DFT results

formula	space group	case	theory	remark	result	measured
rhombohedral TiBaO3	-	+1.5% uniaxial deformation along [11-20], cell otherwise fixed	PBEsol	-	energy relative to the unstrained structure 2.025 meV per atom; longitudinal stress in uniaxial tension (+) or compression (−) 3.743 GPa	-
orthorhombic Cu3AgNi	Imm2, orthorhombic	(001) biaxial strain, ε = -3%	EAM (force field)	-	softest optical mode frequency at q = 0 (negative if unstable) 85.16 cm^-1	-
triclinic AlGaCdSSe3	P1, triclinic	-	r²SCAN	-	formation energy from the elements -0.90 eV per atom	-
cubic AgTeF6	Fm-3m, cubic	-	LDA	-	density of states within about 0.2 eV of the Fermi energy 0.167 states/eV per atom	-
rock-salt CdO	-	(001) biaxial strain, ε = +1.2%	r²SCAN	-	volumetric mass density 8.087 g/cc; mean nearest-neighbour distance 2.325 Å; minimum distance from O to its nearest neighbors 2.325 Å; maximum first-shell bond length around oxygen 2.381 Å; strain along the (001) plane normal -1.185 %	unstrained CdO (cubic, Fm-3m): density = 8.15 g/cm³ (298 K)
rhombohedral InYSe2	R3m, rhombohedral	-	PET-OMat-S (machine-learned potential)	-	formation energy from the elements -1.31 eV per atom	-
tetragonal PdZr2Hf	P4/mmm, tetragonal	-	BEEF-vdW	-	density of states within about 0.2 eV of the Fermi energy 0.925 states/eV per atom	-
CsRbPb2F6	Pm	-	HSE06	-	calculated direct band gap 5.316 eV	-
tetragonal ordered Au2AgZn0.5Cd0.5	I4/mmm, tetragonal	-	AM05	-	calculated E_gap 0.00 eV	-
trigonal ZnCa2F6	P-3m1, trigonal	-	HSE06	-	mean atomic volume 12.0 Å3/atom	-
tetragonal PdMoV2	P4/nmm, tetragonal	-	HSE06	doubtful: it includes the strain energy of another functional's geometry	formation energy from the elements -0.22 eV per atom	-
triclinic V2MnS4	P-1, triclinic	-	PBEsol+SOC	not the ground state	total magnetic moment per atom 0.00 Bohr magnetons per atom	-
CoSn2	I4/mcm	+3% uniaxial strain along [110]	r²SCAN	-	density of states within about 0.2 eV of the Fermi energy 0.450 states/eV per atom; energy relative to the unstrained structure 8.914 meV per atom; longitudinal stress in uniaxial tension (+) or compression (−) 5.164 GPa	-
rhombohedral Ga5N2P2As	R3m, rhombohedral	-	PET-OMat-S (machine-learned potential)	-	G_Hill 49.13 GPa; E_Hill 123.7 GPa; elastic modulus C11 147.3 GPa; elastic modulus C12 49.59 GPa; elastic modulus C13 44.83 GPa; elastic modulus C33 200.4 GPa	-
rhombohedral SnInZn3Se2	R-3m, rhombohedral	-	PBEsol	-	formation energy from the elements -0.08 eV per atom	-
orthorhombic CuNb11	Immm, orthorhombic	-	SevenNet-0 (machine-learned potential)	-	G_Hill 12.72 GPa; E_Hill 37.20 GPa; isotropic Poisson ratio (VRH) 0.463; polycrystalline longitudinal elastic wave velocity vl 4.682 km s⁻¹; transverse sound velocity vt of the polycrystalline aggregate 1.229 km s⁻¹; θD from elastic constants 159.8 K	-